Calculations on CsTeSe3 (P21/c) with r2SCAN+rVV10 yield a lattice thermal conductivity along the most conductive direction at 300 K (BTE, r2SCAN) of 0.65 W m-1 K-1.

With r2SCAN+rVV10, we obtain for rhombohedral GeSiTe3 (#148) (temperature: 300) a lattice thermal conductivity along the most conductive direction at 300 K (BTE, r2SCAN) of 1.07 W m-1 K-1, an average lattice thermal conductivity κ_L at 300 K without isotope scattering (Boltzmann transport equation, r2SCAN) of 0.88 W m-1 K-1, a 4ph scattering rate Γ_4ph normalised by the total rate for heat-carrying modes at 300 K (BTE with r2SCAN force constants) of 17.0 %, a cutoff MFP giving half of the total lattice thermal conductivity at 300 K by the BTE with the r2SCAN meta-GGA of 15.3 nm, a lattice thermal conductivity κ_a at 300 K from r2SCAN BTE calculations of 1.07 W m-1 K-1 and a κ_ph(300 K) parallel to b from the Peierls–Boltzmann equation at the r²SCAN level of 1.07 W m-1 K-1.

With r²SCAN, we obtain for thortveitite-type yttrium disilicate a lattice thermal conductivity along the most conductive direction at 300 K (BTE, r2SCAN) of 10.79 W m-1 K-1.

Calculations on cubic magnesium germanide with r2SCAN+rVV10 yield a lattice thermal conductivity along the most conductive direction at 300 K (BTE, r2SCAN) of 10.44 W m-1 K-1.

Calculations on tetragonal ordered Mg0.25Cd0.5Zn0.25Te (#82) with r2SCAN+rVV10 yield a lattice thermal conductivity along the most conductive direction at 300 K (BTE, r2SCAN) of 4.73 W m-1 K-1.

With r2SCAN+rVV10, we obtain for orthorhombic ordered CdTe0.25S0.75 (#31) a lattice thermal conductivity along the most conductive direction at 300 K (BTE, r2SCAN) of 4.24 W m-1 K-1.

With r²SCAN, we obtain for cubic holmium stannate (Ho2Sn2O7) (#227) a lattice thermal conductivity along the most conductive direction at 300 K (BTE, r2SCAN) of 3.26 W m-1 K-1.

Calculations on orthorhombic Rb2PbO3 (#62) with r²SCAN yield a lattice thermal conductivity along the most conductive direction at 300 K (BTE, r2SCAN) of 1.65 W m-1 K-1.

Calculations on sulvanite-type copper tantalum telluride with r2SCAN+rVV10 yield a lattice thermal conductivity along the most conductive direction at 300 K (BTE, r2SCAN) of 5.00 W m-1 K-1.

With r2SCAN+rVV10, we obtain for orthorhombic CdAlBiTe (#31) (temperature: 300) a lattice thermal conductivity along the most conductive direction at 300 K (BTE, r2SCAN) of 5.42 W m-1 K-1, an average lattice thermal conductivity κ_L at 300 K without isotope scattering (Boltzmann transport equation, r2SCAN) of 4.36 W m-1 K-1, a 4ph scattering rate Γ_4ph normalised by the total rate for heat-carrying modes at 300 K (BTE with r2SCAN force constants) of 22.7 %, a cutoff MFP giving half of the total lattice thermal conductivity at 300 K by the BTE with the r2SCAN meta-GGA of 115.8 nm, a lattice thermal conductivity κ_a at 300 K from r2SCAN BTE calculations of 5.42 W m-1 K-1 and a κ_ph(300 K) parallel to b from the Peierls–Boltzmann equation at the r²SCAN level of 3.49 W m-1 K-1.

Calculations on triclinic Lu4Hf3O12 (#2) (temperature: 300) with r²SCAN yield a lattice thermal conductivity along the most conductive direction at 300 K (BTE, r2SCAN) of 6.83 W m-1 K-1, an average lattice thermal conductivity κ_L at 300 K without isotope scattering (Boltzmann transport equation, r2SCAN) of 5.88 W m-1 K-1, a 4ph scattering rate Γ_4ph normalised by the total rate for heat-carrying modes at 300 K (BTE with r2SCAN force constants) of 4.6 %, a cutoff MFP giving half of the total lattice thermal conductivity at 300 K by the BTE with the r2SCAN meta-GGA of 63.9 nm, a lattice thermal conductivity κ_a at 300 K from r2SCAN BTE calculations of 5.84 W m-1 K-1 and a κ_ph(300 K) parallel to b from the Peierls–Boltzmann equation at the r²SCAN level of 6.62 W m-1 K-1.

Calculations on Al5P3Se3 (Pmm2) with r²SCAN yield a lattice thermal conductivity along the most conductive direction at 300 K (BTE, r2SCAN) of 24.61 W m-1 K-1.

With r²SCAN, we obtain for trigonal GaSiO3 (#162) a lattice thermal conductivity along the most conductive direction at 300 K (BTE, r2SCAN) of 49.70 W m-1 K-1.

Calculations on SrZnF4 (I41/a) with r²SCAN yield a lattice thermal conductivity along the most conductive direction at 300 K (BTE, r2SCAN) of 1.96 W m-1 K-1.

With r²SCAN, we obtain for Na6OTe2 (P-3m1) a lattice thermal conductivity along the most conductive direction at 300 K (BTE, r2SCAN) of 1.18 W m-1 K-1.

With r2SCAN+rVV10, we obtain for monoclinic Cd3TeSe2 (#9) (temperature: 300) a lattice thermal conductivity along the most conductive direction at 300 K (BTE, r2SCAN) of 3.34 W m-1 K-1, an average lattice thermal conductivity κ_L at 300 K without isotope scattering (Boltzmann transport equation, r2SCAN) of 3.21 W m-1 K-1, a 4ph scattering rate Γ_4ph normalised by the total rate for heat-carrying modes at 300 K (BTE with r2SCAN force constants) of 30.2 %, a cutoff MFP giving half of the total lattice thermal conductivity at 300 K by the BTE with the r2SCAN meta-GGA of 112.4 nm, a lattice thermal conductivity κ_a at 300 K from r2SCAN BTE calculations of 3.32 W m-1 K-1 and a κ_ph(300 K) parallel to b from the Peierls–Boltzmann equation at the r²SCAN level of 3.05 W m-1 K-1.

With r2SCAN+rVV10, we obtain for AgCuZnSnTe4 (I-4) (temperature: 300) a lattice thermal conductivity along the most conductive direction at 300 K (BTE, r2SCAN) of 3.57 W m-1 K-1, an average lattice thermal conductivity κ_L at 300 K without isotope scattering (Boltzmann transport equation, r2SCAN) of 3.45 W m-1 K-1, a r2SCAN+rVV10 four-phonon scattering fraction for heat-carrying modes at 300 K of 20.9 %, a cutoff MFP giving half of the total lattice thermal conductivity at 300 K by the BTE with the r2SCAN meta-GGA of 126.6 nm, a lattice thermal conductivity κ_a at 300 K from r2SCAN BTE calculations of 3.57 W m-1 K-1 and a κ_ph(300 K) parallel to b from the Peierls–Boltzmann equation at the r²SCAN level of 3.57 W m-1 K-1.

Calculations on tetragonal CaCdZn2S4 (#121) with r²SCAN yield a lattice thermal conductivity along the most conductive direction at 300 K (BTE, r2SCAN) of 4.97 W m-1 K-1.

With r2SCAN+rVV10, we obtain for lapieite (CuNiSbS3) a lattice thermal conductivity along the most conductive direction at 300 K (BTE, r2SCAN) of 3.72 W m-1 K-1.

Calculations on tetragonal Zn5OS4 (#119) with r²SCAN yield a lattice thermal conductivity along the most conductive direction at 300 K (BTE, r2SCAN) of 17.36 W m-1 K-1.

Calculations on tetragonal Zn2GeTe4 (#121) with r²SCAN yield a lattice thermal conductivity along the most conductive direction at 300 K (BTE, r2SCAN) of 5.64 W m-1 K-1.

Calculations on monoclinic Mg2BN2Br (#15) with r²SCAN yield a lattice thermal conductivity along the most conductive direction at 300 K (BTE, r2SCAN) of 4.79 W m-1 K-1.

With r²SCAN, we obtain for langasite-type La3Ga5ZrO14 a lattice thermal conductivity along the most conductive direction at 300 K (BTE, r2SCAN) of 1.73 W m-1 K-1.

Calculations on wurtzite indium phosphide with r2SCAN+rVV10 yield a lattice thermal conductivity along the most conductive direction at 300 K (BTE, r2SCAN) of 59.77 W m-1 K-1.